Simulation summary

Task: estimate the GGA-PBE result for HfV4N5 (space group I4/mmm) (at 3 GPa).
Answer: density of states within about 0.2 eV of the Fermi level 0.713 states/eV per atom

Q: What does GGA-PBE give for TiTe (titanium monotelluride) (space group Fm3̄m) (remark: not the ground state)?
A: The density of states within about 0.2 eV of the Fermi level is 1.788 states/eV per atom, the spin polarisation near the Fermi level is 64.95 %, the largest spin moment on one atom is 0.945 μB and the energy relative to the NiAs type structure is 275.5 meV/atom.

Task: estimate the LDA result for Zr4CN3 (space group Cmmm).
Answer: density of states within about 0.2 eV of the Fermi level 0.290 states/eV per atom

Task: estimate the GFN1-xTB (tight binding) result for SnSi₃Ge₄ (space group P3m1) ((112̄0) in-plane biaxial strain of -1%).
Answer: density of states within about 0.2 eV of the Fermi level 0.063 states/eV per atom, energy relative to the unstrained cell 1.864 meV/atom and mean in-plane stress, positive in tension -1.178 GPa

Q: What does GGA-PBE give for Y2Au2MgSn (space group P3m1)?
A: The density of states within about 0.2 eV of the Fermi level is 0.779 states/eV per atom.

Task: estimate the GGA-PBE result for WVO4 (space group I-4m2).
Answer: density of states within about 0.2 eV of the Fermi level 0.503 states/eV per atom, spin polarisation near the Fermi level 75.81 % and largest spin moment on one atom 2.013 μB

Task: estimate the PBE+D3(BJ) result for SbTaS2Se2 (space group P-6m2) (+1% uniaxial strain along [11-20], other dimensions held).
Answer: density of states within about 0.2 eV of the Fermi level 0.614 states/eV per atom, energy relative to the unstrained cell 0.848 meV/atom and uniaxial stress, positive in tension 1.260 GPa

Q: What does PBEsol+D3(BJ) give for Ca (calcium) (space group Fm3̄m) (at a pressure of 8 GPa)?
A: The density of states within about 0.2 eV of the Fermi level is 0.754 states/eV per atom, the mean Fermi velocity is 2.516 10⁵ m/s, the shear modulus (Hill average) is 13.08 GPa, the Young's modulus (Hill average) is 35.64 GPa, the elastic constant C11 is 48.01 GPa and the elastic constant C12 is 40.48 GPa.
Measurements on Ca (fcc (A1), Fm-3m) at ambient pressure find a shear modulus of 7.85 GPa. Measurements on Ca (fcc, Fm-3m) at ambient pressure find a Young's modulus of 21 GPa.

Q: What does GGA-PBEsol give for Ti₄ZnGeC₂ (space group P6̄m2) ((101̄0) in-plane biaxial strain of -1%)?
A: The density of states within about 0.2 eV of the Fermi level is 0.509 states/eV per atom.

Task: estimate the rSCAN result for NbH (space group I4/mmm) (-0.75% biaxial strain in the (001) plane).
Answer: density of states within about 0.2 eV of the Fermi level 0.453 states/eV per atom and mean Fermi velocity 5.241 10⁵ m/s

Task: estimate the LDA result for ZnInGe (space group F4̄3m).
Answer: density of states within about 0.2 eV of the Fermi level 0.502 states/eV per atom and mean Fermi velocity 9.462 10⁵ m/s

Task: estimate the GGA-PBE result for PtCuAl₄ (space group P4/mmm).
Answer: density of states within about 0.2 eV of the Fermi level 0.359 states/eV per atom

Q: What does r²SCAN give for LuYZrTa (space group Pmm2) ((001) in-plane biaxial strain of -0.75%)?
A: The density of states within about 0.2 eV of the Fermi level is 0.997 states/eV per atom, the mean Fermi velocity is 2.605 10⁵ m/s, the energy relative to the unstrained cell is 1.530 meV/atom and the mean in-plane stress, positive in tension is -1.115 GPa.

Task: estimate the r2SCAN+SOC result for HfGeSi (space group Fdd2) (on the lattice of TiGeSi).
Answer: density of states within about 0.2 eV of the Fermi level 0.257 states/eV per atom

Task: estimate the r2SCAN+rVV10 result for CoNiSi4 (space group P4/mmm) (+2% biaxial strain in the (001) plane).
Answer: density of states within about 0.2 eV of the Fermi level 0.171 states/eV per atom, energy relative to the unstrained cell 7.722 meV/atom and mean in-plane stress, positive in tension 4.669 GPa

Task: estimate the GGA-PBEsol result for NiSi (nickel monosilicide) (space group Pmmn) (uniaxially strained by +2.4% along [010], zero transverse strain).
Answer: density of states within about 0.2 eV of the Fermi level 0.282 states/eV per atom, mean Fermi velocity 5.704 10⁵ m/s, energy relative to the unstrained cell 4.863 meV/atom and uniaxial stress, positive in tension 5.886 GPa